Computed values

Formula  Symmetry  System  Method  Remark  Result
Nb2MoSe2Te4  #156  -  r²SCAN+rVV10  -  energy of formation -0.52 eV/atom
Ta4Co  #87  -  PBEsol  doubtful: it relaxed to a cell whose proportions differ from the given one's by over 8%  density of states within about 0.2 eV of the Fermi level 0.955 states/eV per atom; spin polarisation near the Fermi level 4.12 %; largest spin moment on one atom 0.117 μB
D022 niobium trialuminide  -  -  r2SCAN  -  energy of formation -0.49 eV/atom
PbP  #164  -  vdW-DF-cx  -  volume 24.1 Å³/atom
Cd2Hg2SeTe3  #156  -  Stillinger-Weber (force field)  without LO-TO splitting  top optical phonon 218 cm-1
MgVO3  R-3  spins alternating (10-10) planes  LDA  doubtful: it includes the strain energy of another functional's geometry  energy relative to the ferromagnetic start 73.23 meV per V atom
Ag6AlSn3  #8  -  PET-OMAD-S (machine-learned potential)  -  energy of formation 0.03 eV/atom
SrLi2Ni  #63  -  SOGGA  -  energy of formation 0.14 eV/atom
CaNi2Sb2O4Se2  I4/mmm  -1.2% uniaxial strain along [110]  r²SCAN+rVV10  -  mean transverse strain 0.298 %
Ag2CrS2F  P-3m1  spins parallel  LDA+U  -  largest spin moment on one atom 2.995 μB
Zn6CAs2  #162  at 10 GPa  HSE06  -  volume 15.3 Å³/atom
Ta8Ni  #139  -  EAM (force field)  -  shear modulus (Hill average) 54.58 GPa; Young's modulus (Hill average) 147.9 GPa; elastic constant C11 198.3 GPa; elastic constant C12 151.8 GPa; elastic constant C13 149.8 GPa; elastic constant C33 236.0 GPa
Pb2NbTaO6  #123  at 4 GPa  PBEsol  -  volume 12.9 Å³/atom
Nb4Al3Mo2  P-3m1  -  PBEsol  -  energy of formation -0.10 eV/atom
ScNiC2  #129  -  r2SCAN  -  volume 10.2 Å³/atom
Pt3HgIn2  #123  -  PBEsol  -  lowest optical phonon at the zone centre (negative if imaginary) 41.99 cm⁻¹
tetragonal copper cadmium germanium selenide  -  -3% biaxial strain parallel to (100)  PBEsol+D3(BJ)  -  energy relative to the unstrained cell 6.759 meV/atom; mean in-plane stress, positive in tension -1.657 GPa
V4N3  #166  -  PBEsol  -  density of states within about 0.2 eV of the Fermi level 0.650 states/eV per atom
Zr4N2O5  I4cm  +2% biaxial strain in the (110) plane  r²SCAN+rVV10  -  energy relative to the unstrained cell 11.67 meV/atom; mean in-plane stress, positive in tension 7.676 GPa
ordered In0.5Al0.5P  #115  -  r²SCAN+D3(BJ)  -  volume 22.6 Å³/atom
ZrSc2Pt3Cd3  Amm2  -  PBEsol  -  density of states within about 0.2 eV of the Fermi level 0.741 states/eV per atom
BePbPSb  #9  -  PBEsol  -  density of states within about 0.2 eV of the Fermi level 0.121 states/eV per atom; shear modulus (Hill average) 29.86 GPa; Young's modulus (Hill average) 76.19 GPa; Poisson's ratio (Hill average) 0.276; longitudinal speed of sound in a polycrystal 3.904 km/s; transverse speed of sound in a polycrystal 2.172 km/s
NdRh6Ge4  #187  at 8 GPa  LDA (VWN)  -  density of states within about 0.4 eV of the Fermi level 1.927 states/eV per atom
Pt3Co5Pd2  #156  -  PET-OMat-S (machine-learned potential)  -  volume 13.5 Å³/atom
LuAu2  #191  +2.4% uniaxial deformation along [0001]  PET-OMat-S (machine-learned potential)  without LO-TO splitting  top optical phonon 153 cm-1
PuPd2Si2  #139  +2.4% biaxial strain parallel to (110)  PBEsol  -  volume 16.9 Å³/atom
C34H20F4O2  P-1  at 3 GPa  rVV10  -  lowest optical phonon at the zone centre (negative if imaginary) 67.31 cm⁻¹
chloranil (C6Cl4O2)  -  at 1.5 GPa  rVV10  -  hole mass (harmonic mean over directions) 1.804 m_e
Pd3Si4  C2/m  -  SevenNet-0 (machine-learned potential)  -  energy of formation -0.37 eV/atom
Cs2InBiBr6  Fm-3m  -2% biaxial strain in the (001) plane  r2SCAN  -  volume 39.7 Å³/atom
NaNCO  #6  -  evGW0@r²SCAN  -  calculated smallest direct gap 8.631 eV; median energy of the optical transitions 11.36 eV
Fe7Ni  #47  -1.5% biaxial strain parallel to (001)  r2SCAN  -  density of states within about 0.2 eV of the Fermi level 0.526 states/eV per atom; spin polarisation near the Fermi level -50.27 %; largest spin moment on one atom 3.002 μB; energy relative to the unstrained cell 5.555 meV/atom; mean in-plane stress, positive in tension -5.412 GPa